AlIn2GaP3As (space group Cm) by PBE+D3(BJ)+SOC (remark: doubtful: it includes the strain energy of another functional's geometry) -> energy of mixing from In3GaP3As and Al3GaP3As in the Cm structure -1.355 meV/atom
triclinic ordered Al0.375In0.375Ga0.25P0.75As0.25 (space group P1) by r2SCAN+rVV10 (remark: doubtful: it includes the strain energy of another functional's geometry) -> energy of mixing from In3GaP3As and Al3GaP3As in the Cm structure 2.937 meV/atom